Computed values

DFT (PBEsol) run on hexagonal MgLiP (No. 189), (101̄0) face, 11.3 Å film (remark: doubtful: it includes the strain energy of another functional's geometry) finished: surface energy = 1.07 J/m2
PBE+D3(BJ) run on monoclinic Ga₂Al₂NP₃ (No. 5), Si dopant on a N site (Si(N)), 1 in 4 (remark: doubtful) finished: M_tot per cell = 0.106 μ_B, highest spin magnetic moment among all atomic sites = 0.035 μ_B
MACE-MPA-0 (machine-learned potential) run on rhombohedral GeSiCSn (No. 160), (112̄0) face, 5.6 Å film finished: surface energy = 0.96 J/m2
PBE+D3(BJ) run on rhombohedral ordered In₀.₅Ga₀.₅S₀.₅Se₀.₅ (No. 160), two-dimensional structure, 4 layers finished: cleavage energy = 0.34 J/m2